Calculated properties

LDA predicts that the (010) face of monoclinic ordered Sr0.2Ca0.8O (C2/m, No. 12) (5.1-Å-thick slab) has an ionization potential of 2.89 eV.